Within PBEsol (partly with r2SCAN force constants) + T-matrix and Boltzmann transport, Sc_C in 3C-silicon carbide (space group No. 216) (q = +1, off-site relaxation to a geometry resembling Sc_i + neighboring vacancy, w/o free-carrier scattering) (remark: the same calculation in r2SCAN missed its lab check on dopants that give free carriers; the defect's scattering is probably a little low; may not be converged in the phonon mesh; rough, as it's largely extrapolated to long waves; from a small supercell, whose images affect the defect strongly) is found to have a lattice thermal conductivity at 300 K for a defect concentration of 1 × 10²¹ cm⁻³ of 69.0 W/(m·K).